{"compound": "TiHgS2", "space_group": "No. 166", "system": "gap: HSE06, wavelength: 288, period: 100, width: 30, height: 150", "method": "Meep, on r2SCAN+rVV10", "wire-grid extinction ratio at 288 nm [dB]": 30.1, "wire-grid transmittance at 288 nm [%]": 53}